First-principles data

Formula, Space group, Method, Hill shear modulus [GPa], Aggregate Young's modulus Y (VRH) [GPa], Second-order elastic constant C11 [GPa], Second-order elastic constant C12 [GPa], Second-order elastic constant C13 [GPa], Second-order elastic constant C33 [GPa]
tetragonal LaYPd2, "P4/mmm, no. 123", PET-OMat-S (machine-learned potential), 19.77, 54.64, 108.4, 61.28, 59.22, 118.0
tetragonal BeAu2SiTe4, "I-4, no. 82", PET-OMat-S (machine-learned potential), 20.49, 54.29, 72.41, 42.42, 43.64, 61.76